Computed values

polar orthorhombic HfO$_2$ (Pca2$_1$), nitrogen–vacancy pair moving on the oxygen sublattice, path: the lowest for long-range travel along one line, charge -1 by HSE (remark: a change of spin could lower the barrier; a rival form or path lies close; not checked against measurements) → migration volume (positive if pressure raises the barrier) 2.6 Å³, slope of the migration barrier with tensile biaxial strain in the (001) plane 38 meV/%, slope of the migration barrier with tensile strain under uniaxial stress along [100] 23 meV/%
4H-SiC (P6$_3$mc), bismuth–vacancy pair moving on the silicon sublattice, path: the lowest for long-range travel within one plane, charge -2 by HSE (remark: a rival form or path lies close; not checked against measurements) → migration volume (positive if pressure raises the barrier) 7.5 Å³
Mo, gallium–vacancy pair moving on the molybdenum sublattice, path: the lowest for long-range travel by RPBE (remark: the same calculation in PBEsol missed its lab check) → migration volume (positive if pressure raises the barrier) 0.0 Å³, slope of the migration barrier with tensile biaxial strain in the (110) plane (minimum over orientations) -47 meV/%, slope of the migration barrier with tensile biaxial strain in the (110) plane (maximum over orientations) 43 meV/%, slope of the migration barrier with tensile strain under uniaxial stress along [100] (minimum over orientations) -19 meV/%, slope of the migration barrier with tensile strain under uniaxial stress along [100] (maximum over orientations) 10 meV/%
C-type Y$_2$O$_3$, germanium–vacancy pair moving on the yttrium sublattice, path: the lowest for long-range travel, charge -2 by GGA-PBEsol (remark: a rival form or path lies close; not checked against measurements) → migration volume (positive if pressure raises the barrier) -2.0 Å³, slope of the migration barrier with tensile biaxial strain in the (001) plane (minimum over orientations) -125 meV/%, slope of the migration barrier with tensile biaxial strain in the (001) plane (maximum over orientations) 132 meV/%, slope of the migration barrier with tensile strain under uniaxial stress along [110] (minimum over orientations) -79 meV/%, slope of the migration barrier with tensile strain under uniaxial stress along [110] (maximum over orientations) 77 meV/%
W (Im-3m), Mg migration by the vacancy mechanism, path: the lowest for long-range travel, on W's site, paired with a vacancy of W by GGA-PBEsol (remark: this method missed its lab check) → migration volume (positive if pressure raises the barrier) 0.6 Å³, slope of the migration barrier with tensile biaxial strain in the (110) plane (minimum over orientations) -84 meV/%, slope of the migration barrier with tensile biaxial strain in the (110) plane (maximum over orientations) 62 meV/%, slope of the migration barrier with tensile strain under uniaxial stress along [100] (minimum over orientations) -9 meV/%, slope of the migration barrier with tensile strain under uniaxial stress along [100] (maximum over orientations) 0 meV/%
α-Ti, gallium–vacancy pair moving on the titanium sublattice, path: the lowest for long-range travel within one plane by r²SCAN (remark: a rival form or path lies close; the same calculation in PBEsol missed its lab check) → migration volume (positive if pressure raises the barrier) 1.4 Å³, slope of the migration barrier with tensile biaxial strain in the (001) plane -91 meV/%, slope of the migration barrier with tensile strain under uniaxial stress along [100] (minimum over orientations) -69 meV/%, slope of the migration barrier with tensile strain under uniaxial stress along [100] (maximum over orientations) 52 meV/%
Si, palladium interstitial migration, path: the lowest for long-range travel, charge 0 by GGA-PBEsol (remark: the same calculation in r2SCAN missed its lab check) → migration volume (positive if pressure raises the barrier) 5.2 Å³, slope of the migration barrier with tensile biaxial strain in the (001) plane -36 meV/%, slope of the migration barrier with tensile strain under uniaxial stress along [110] (minimum over orientations) -26 meV/%, slope of the migration barrier with tensile strain under uniaxial stress along [110] (maximum over orientations) -8 meV/%
Ge, hafnium interstitial migration, path: the lowest for long-range travel, charge +2 by HSE (remark: the same calculation in r2SCAN missed its lab check) → migration volume (positive if pressure raises the barrier) 13.3 Å³, slope of the migration barrier with tensile biaxial strain in the (001) plane -78 meV/%, slope of the migration barrier with tensile strain under uniaxial stress along [110] (minimum over orientations) -45 meV/%, slope of the migration barrier with tensile strain under uniaxial stress along [110] (maximum over orientations) -32 meV/%